Computed values

compound	case	method	remark	result
the transition state of the gas-phase silylation MoOCl4 + SiH4 → MoO(SiH3)Cl3 + HCl	singlet path	ωB97X-V	-	abs(ν_imag) 816 cm^-1; length of the additional Mo-H bond between the two reactants 1.94 angstrom; Mo-H MBO (additional reactant–reactant bond) 0.25; net charge of the first reactant fragment from Hirshfeld population analysis -0.10 e
TS of the protolysis AlH(CH3)2(g) + HCl(g) → AlH(CH3)Cl(g) + CH4(g)	via the spin-singlet route	ωB97X-D3(BJ)	-	abs(ν_imag) 646 cm^-1; net charge of the first reactant fragment from Hirshfeld population analysis -0.05 e
transition state of the gas-phase reaction Ru(C6H6) + Si(OH)4 → RuH(OSi(OH)3)(C6H6)	triplet path; second reactant: a molecular model of a silanol, in a model with no Si-H; surface modeled: silica	ωB97X-D3(BJ)	another of the model's groups binds in the highest saddle, which may lie too low	abs(ν_imag) 1224 cm^-1; net charge of the first reactant fragment from Hirshfeld population analysis 0.27 e; integrated spin density on the atoms of reactant 1 1.81
the transition state of the gas-phase ligand exchange WOF4 + Si2H6 → WH(O)F3 + SiH3SiH2F	singlet path	ωB97X-V	-	abs(ν_imag) 210 cm^-1; length of the additional W-Si bond between the two reactants 3.06 angstrom; W-Si MBO (additional reactant–reactant bond) 0.17; net charge of the first reactant fragment from Hirshfeld population analysis -0.06 e
the transition state of the gas-phase protolysis MoO2I2 + HCOOH → MoO2(HCOO)I + HI	singlet path	ωB97X-D3(BJ)	-	abs(ν_imag) 121 cm^-1; net charge of the first reactant fragment from Hirshfeld population analysis 0.15 e
TS(ReF6 + H → ReF5 + HF, gas-phase abstraction)	via the spin-triplet route	ωB97X-D3(BJ)	-	abs(ν_imag) 1435 cm^-1; length of the additional Re-H bond between the two reactants 2.92 angstrom; Re-H MBO (additional reactant–reactant bond) 0.18; net charge of the first reactant fragment from Hirshfeld population analysis -0.10 e; integrated spin density on the atoms of reactant 1 1.32
MoO2Cl2 + SiCl3 → MoO2Cl + SiCl4 TS (abstraction, gas phase)	S = 1/2 pathway	ωB97X-D3(BJ)	-	abs(ν_imag) 72 cm^-1; length of the additional Mo-Si bond between the two reactants 2.75 angstrom; Mo-Si MBO (additional reactant–reactant bond) 0.46; net charge of the first reactant fragment from Hirshfeld population analysis -0.11 e; integrated spin density on the atoms of reactant 1 0.65
gas-phase insertion transition state [GeH4···SiCl2]‡ leading to GeH3SiHCl2	via the spin-singlet route	ωB97X-D3(BJ)	-	abs(ν_imag) 540 cm^-1; net charge of the first reactant fragment from Hirshfeld population analysis 0.15 e
transition state of the gas-phase reaction Hf(N(CH3)2)3Cp + SiH3NHSiH3 → Hf(N(SiH3)2)(N(CH3)2)2Cp + HN(CH3)2	singlet path; second reactant: a molecular model of an imide bridge; surface modeled: silicon nitride	ωB97X-D3(BJ)	-	abs(ν_imag) 998 cm^-1; length of the additional Hf-H bond between the two reactants 2.30 angstrom; Hf-H MBO (additional reactant–reactant bond) 0.12; net charge of the first reactant fragment from Hirshfeld population analysis 0.14 e
transition state for the gas-phase ligand-exchange reaction RuCl2(CO)3 + BH3 → RuHCl(CO)3 + BH2Cl	spin multiplicity 1, reaction step 2/2	ωB97X-D3(BJ)	-	abs(ν_imag) 221 cm^-1; net charge of the first reactant fragment from Hirshfeld population analysis 0.03 e
gas-phase IrCl(CO)3 + HCl → IrHCl2(CO)3 oxidative addition transition state	via the spin-singlet route	ωB97X-D3(BJ)	-	abs(ν_imag) 682 cm^-1; net charge of the first reactant fragment from Hirshfeld population analysis 0.16 e
the transition state of the gas-phase oxidative addition Ir(acac)(cod) + HI → IrH(acac)(cod)I	singlet path; acac: acetylacetonate, cod: 1,5-cyclooctadiene	ωB97X-D3(BJ)	-	abs(ν_imag) 94 cm^-1; net charge of the first reactant fragment from Hirshfeld population analysis 0.18 e
transition state of the gas-phase reaction CH3C(O)OH + Si(OCH3)(OSiH3)3 → CH3OH + Si(OSiH3)3(OC(O)(CH3))	singlet path; second reactant: a molecular model of a methoxy group; surface modeled: silica	ωB97X-D3(BJ)	-	abs(ν_imag) 54 cm^-1; net charge of the first reactant fragment from Hirshfeld population analysis 0.05 e
transition state of the gas-phase abstraction Ru(C6H6)(chd) + H → Ru(cyclo[CH2CHCHCHCHCH])(C6H6) + H2	doublet path; chd: 1,3-cyclohexadiene	ωB97X-D3(BJ)	-	abs(ν_imag) 1202 cm^-1; net charge of the first reactant fragment from Hirshfeld population analysis 0.05 e; integrated spin density on the atoms of reactant 1 0.54
transition state of the gas-phase protolysis NiCp2 + N2H4 → Ni(NH2NH)Cp + CpH	via the spin-triplet route	ωB97X-D3(BJ)	-	abs(ν_imag) 374 cm^-1; net charge of the first reactant fragment from Hirshfeld population analysis 0.13 e; integrated spin density on the atoms of reactant 1 1.85
transition state of the gas-phase reaction MoO2Br2 + Si(NH2)4 → MoO2(NHSi(NH2)3)Br + HBr	singlet path; second reactant: a molecular model of an amino group; surface modeled: silicon nitride	ωB97X-D3(BJ)	another of the model's groups binds in the highest saddle, which may lie too low	abs(ν_imag) 267 cm^-1; length of the additional Mo-N bond between the two reactants 2.34 angstrom; Mo-N MBO (additional reactant–reactant bond) 0.43; net charge of the first reactant fragment from Hirshfeld population analysis -0.23 e